Calculated properties

Q: What does r²SCAN give for Mn4Sb3As [P-6m2]?
A: The ΔH_f is -0.3 eV/atom.

Task: estimate the r²SCAN result for NaCu4Te3 [No. 160].
Answer: ΔH_f -0.2 eV/atom